DFT results

HgCd$_{2}$Te$_{3}$ in Cmc2$_{1}$ was studied in r²SCAN+rVV10 with HSE06 band edges, where its p-type pinning energy E$_{pin}$(p) − E$_{VBM}$ equals -0.25 eV and its n-type pinning energy below the conduction band minimum equals -0.14 eV.

A Sb antisite on the Ga site in ordered Ga$_{0.875}$Al$_{0.125}$Sb in F$\bar{4}$3m (Wyckoff position 4a (0, 0, 0)) was studied in DFT-HSE06 (remark: further charges may be stable), where its luminescence band width at 300 K for capture of an electron by the defect with charge +2 equals 0.20 eV.

An excess electron self-trapped as a small polaron in Cd$_{3}$Te$_{2}$Se in Cc was studied in r²SCAN+rVV10 (remark: no self-trapped carrier was found), where its polaron binding energy equals 0.00 eV.

Within r²SCAN with HSE06 band edges, a S vacancy in KAuS$_{5}$ in Ibam (Wyckoff position 16k (0.21, 0.18, 0.11)) (remark: further charges may be stable; From another starting structure this defect rearranged the whole cell, so a lower form exists, its energies are upper limits, and its levels may be wrong) is found to have an unpaired-spin count for q = +1 of 1 and an unpaired-spin count for q = 0 of 0.00.

Within r²SCAN with HSE06 band edges, La on Rh's site in LaRhO3 in Pnma is found to have an unpaired-spin count for q = +1 of 1 and an unpaired-spin count for q = 0 of 0.00.

The (001) surface of MgHgSn$_{2}$As$_{4}$ in I$\bar{4}$ (outermost layer half a plane of As, subsurface HgSn, from the bulk band edges) was studied in r²SCAN+rVV10, where its IP equals 5.1 eV.

A random alloy of Mg0.625V0.375S in Fm-3m was studied in DFT-r2SCAN, where its E$_{f}$ equals -1.5 eV atom⁻¹.

Eu incorporated on the Sc sublattice in Sc$_{2}$GeSe$_{4}$ in Fd$\bar{3}$m was studied in r²SCAN+rVV10 with HSE06 band edges, where its unpaired-spin count for q = 0 equals 6 and its unpaired-spin count for q = -1 equals 7.

The (101) surface of CaMgGe in Pnma (outermost layer CaGe, subsurface Ca) was studied in DFT-r2SCAN, where its directionally averaged tensile surface stress equals 0.2 N/m.

The (10$\bar{1}$) surface of Mg$_{5}$CrS$_{6}$ in C2/m (outermost layer S, subsurface Mg$_{5}$CrS$_{4}$) was studied in DFT-r2SCAN, where its S surface-atom displacement along the outward normal, referenced to the slab center equals 0.06 Å.

Within DFT-r2SCAN, a neutral Pd vacancy in Zr$_{3}$Pd$_{4}$ in R$\bar{3}$ (Wyckoff 3a, (x, y, z) = (0, 0, 0), Pd-rich chemical potentials) is found to have a defect formation energy of 1.5 eV.

The (100) surface of CoNi3Si4 in P21/m (ending in half a plane of Si over 2 Ni) was studied in DFT-r2SCAN, where its vacuum work function equals 4.8 eV.